r2SCAN run on SrCu2GeSe2S2 (P3121) finished: elastic shear modulus = 29 GPa, elastic modulus = 75 GPa
r2SCAN run on CuNd₂KS₄ (Cmcm), (130) face (remark: 4f levels left out) finished: IP = 4.34 eV